| formula | case | theory | remark | result |
|---|---|---|---|---|
| Mo dopant on the interfacial Ti site of the TiSi(010)/Si(110) contact | 1.59 x 10^14 cm^-2 | hybrid DFT (HSE06) | an idealized interface; the same calculation in r2SCAN failed its lab check | barrier height for electrons (Φ_B,n) 0.41 eV; φ_B,p 0.74 eV |
| hexagonal chromium aluminum carbide (0001)/tetragonal barium peroxide (001) interface | - | r2SCAN+rVV10 with HSE06 band edges | this method failed a lab check: a barrier's change between two metals on one substrate | n-type SBH 3.12 eV; p-type SBH 0.73 eV |
| cubic gold (111)/orthorhombic TlAgTe (001) interface | - | r2SCAN+rVV10 with HSE06 band edges | this method failed a lab check: a barrier's change between two metals on one substrate | n-type SBH 0.37 eV; p-type SBH 0.50 eV |
| cubic LiTl (110)/tetragonal zirconium silicate (110) interface | - | r2SCAN+rVV10 with HSE06 band edges | this method failed a lab check: a barrier's change between two metals on one substrate | n-type SBH 1.53 eV; p-type SBH 4.96 eV |
| orthorhombic nickel monoboride (010)/orthorhombic barium titanate (100) interface | - | r2SCAN+rVV10 with HSE06 band edges | this method failed a lab check: a barrier's change between two metals on one substrate | n-type SBH 0.41 eV; p-type SBH 3.10 eV |
| tetragonal Sr2Nb5O9 (001)/orthorhombic tetraindium triselenide (010) interface | - | r2SCAN+rVV10 with HSE06 band edges | this method failed a lab check: a barrier's change between two metals on one substrate | n-type SBH -0.24 eV; p-type SBH 0.87 eV |
| trinickel silicide/silicon (110), with interfacial In | - | r2SCAN with HSE06 band edges | this method failed its lab check | n-type SBH 0.52 eV; p-type SBH 0.60 eV |
| Al3Sc(111) on ThO2(111) (fluorite structure) | - | r2SCAN+rVV10 with HSE06 band edges | - | n-type SBH 1.68 eV |
| HfIr3/aluminum antimonide (001) | - | r2SCAN with HSE06 band edges | this method failed its lab check | n-type SBH 1.12 eV; p-type SBH 0.45 eV |
| BaGe6/diamond (110) | - | r2SCAN with HSE06 band edges | this method failed its lab check | n-type SBH 4.28 eV; p-type SBH 1.02 eV |
| nickel arsenide/InGaP2 (001) | - | r2SCAN with HSE06 band edges | this method failed a lab check: a barrier's change between two contacts on one III–V crystal; this method failed a lab check: a barrier's change between two nitrides or other such compounds on Si or Ge | n-type SBH 0.85 eV; p-type SBH 0.88 eV |
| molybdenum disilicide/silicon (001), with interfacial Sc | - | r2SCAN with HSE06 band edges | this method failed its lab check | n-type SBH 0.51 eV; p-type SBH 0.61 eV |